AlH2(N(CH3)3)(ads) → AlH2(ads) + N(CH3)3(ads) on NiAl(110) (Al/Ni-terminated); rev-vdW-DF2 (remark: this method puts whole depositions too far uphill); ΔrE for separately adsorbed species: 0.13 eV
NHN(ads) → N2(ads) + H(ads) on the Ru(0001) surface; rev-vdW-DF2 (remark: not checked against measurements); ΔrE for separately adsorbed species: -0.78 eV
the reaction H2* + Cl* → HCl* + H* on Si-terminated C49-TiSi2(021) (axes a < c < b); optB88-vdW//rev-vdW-DF2 (remark: not checked against measurements); ΔrE for separately adsorbed species: 0.91 eV
CH2C(O)CH2O(ads) → CH2C(CH2)O(ads) + O(ads) on the Cu(111) surface; r2SCAN+rVV10//rev-vdW-DF2 (remark: not checked against measurements); ΔrE for separately adsorbed species: 0.13 eV
clean (100) surface of TiN, reaction Ru(tmm)(CO)3 → Ru(tmm)(CO)2* + CO* (Ru(tmm)(CO)3 = tricarbonyl(trimethylenemethane)ruthenium) at a full inhibitor layer of thiophene (bound by thiophene → C4H3S* + ½ H2; 3.9 per nm²), 1.78 nm² supercell; rev-vdW-DF2//r2SCAN+rVV10 (remark: not checked against measurements; other bonds change too); reaction energy from the separated reactants to the adsorbed products: 1.04 eV
CH2CCCCH2* dissociation into CH2CC* + CH2C* on ScSi(010) with a mixed Sc/Si termination (c < a < b); rev-vdW-DF2 (remark: not checked against measurements); ΔrE for separately adsorbed species: 0.34 eV
reaction SiH* → H* + Si* on Si-terminated MnP-type RhSi(011) (axes b < a < c); RPBE//rev-vdW-DF2 (remark: not checked against measurements); ΔrE for separately adsorbed species: -0.21 eV
otherwise adsorbate-free Si(001)-(2×1), reaction SiCl2* → SiCl* + Cl* (decomposition of an adsorbed fragment; the group's Cl moves to a surface Si atom that is two bonds from its site) bridging the two atoms of one dimer (Si and Si), 2.36 nm² surface cell; RPBE//r2SCAN+rVV10 (remark: not checked against measurements; a state with two lone dangling bonds may have a lower, spin-polarized form); reaction energy: 0.08 eV
reaction IrCp(CO)2* → Ir(CO)2* + (Cp)* on Ir(211); rev-vdW-DF2 (remark: this method puts whole depositions too far uphill; a pose with a barely broken bond is lower); ΔrE for separately adsorbed species: -0.81 eV
the reaction CH2NH2* → CHNH2* + H* on Co/Si-terminated CoSi2(110); rev-vdW-DF2 (remark: not checked against measurements); ΔrE for separately adsorbed species: 0.34 eV
β-Si3N4(0001) slab carrying 6.0 OH and 6.0 NH surface groups per nm², reaction O-H* + Ru(EtCp)2 → O-Ru(EtCp)* + EtCpH (Ru(EtCp)2 = bis(ethylcyclopentadienyl)ruthenium) at a full inhibitor layer of (dimethylamino)trimethylsilane (bound by SiMe3(NMe2) + H* → SiC3H9* + C2H7N; 2.0 per nm²), 1.50 nm² supercell; rev-vdW-DF2//r2SCAN+rVV10 (remark: not checked against measurements; the slab has a lower form); reaction energy from the separated reactants to the adsorbed products: 2.66 eV; reaction energy from the separated reactants to the separated products: 2.66 eV
the reaction Me-amd* → CH3NC(CH2)NCH3* + H* on Si-terminated NiSi2(111), Me-amd: N,N'-dimethylacetamidinate; r2SCAN+rVV10//rev-vdW-DF2 (remark: not checked against measurements); ΔrE for separately adsorbed species: 0.14 eV